* Al$_{3}$AgFe$_{2}$ (P4/mmm, tetragonal), (101) surface plane, 10.9 Å slab: GGA-PBEsol DOS near E$_{F}$ (about ±0.2 eV) 0.613 states/eV per atom, spin polarization around the Fermi energy -2.91 %, largest single-site spin moment (m$_{max}$) 2.271 Bohr magnetons
* In$_{3}$Se (R$\bar{3}$m, rhombohedral), (11$\bar{2}$0) surface plane, 5.9 Å slab: r²SCAN DOS near E$_{F}$ (about ±0.2 eV) 0.253 states/eV per atom
* Ga$_{2}$Pt$_{4}$Ca$_{3}$ (C2/m, monoclinic): GGA-PBEsol (remark: doubtful) DOS near E$_{F}$ (about ±0.2 eV) 0.475 states/eV per atom
* RuTa$_{2}$ (I4/mmm, tetragonal), (001) surface plane, 4.8 Å slab: vdW-DF2 DOS near E$_{F}$ (about ±0.2 eV) 1.232 states/eV per atom
* Ir$_{3}$Si, (101) surface slab, thickness ≈ 11 Å: r²SCAN DOS near E$_{F}$ (about ±0.2 eV) 0.700 states/eV per atom
* BaRh2In (P63/mmc): HSE DOS near E$_{F}$ (about ±0.2 eV) 0.619 states/eV per atom
* AgCa$_{5}$ (P4/mmm, tetragonal), (101) surface plane, 11.0 Å slab: HISS+SOC DOS near E$_{F}$ (about ±0.2 eV) 0.907 states/eV per atom
* Ni$_{2}$La$_{2}$Ca (Cmmm, orthorhombic), (100) surface plane, 4.1 Å slab: HISS DOS near E$_{F}$ (about ±0.2 eV) 0.691 states/eV per atom
* Pt2Pd3Zn2 (C2/m), (100) surface, 4.4 Å film: mBEEF DOS near E$_{F}$ (about ±0.2 eV) 1.080 states/eV per atom
* MgAg2Cu (Fm-3m), (110) surface, 8.9 Å film: HSE DOS near E$_{F}$ (about ±0.2 eV) 0.333 states/eV per atom
* Zn2Al7 (P-31m), (10-10) surface, 16.9 Å film: HISS (remark: doubtful) DOS near E$_{F}$ (about ±0.2 eV) 0.323 states/eV per atom
* Cu$_{2}$CaSrAs$_{2}$ (P$\bar{3}$m1, trigonal): SG4 DOS near E$_{F}$ (about ±0.2 eV) 0.101 states/eV per atom